Computed values

At the ωB97X-D3(BJ) level, gaseous BF3(NHMe2)⁺ (doublet, in loosely held pieces, cation of: (dimethylamine)trifluoroboron) shows a minimum internuclear distance r_min(B–F) of 1.303 Å and a d(B–N) of 4.212 Å.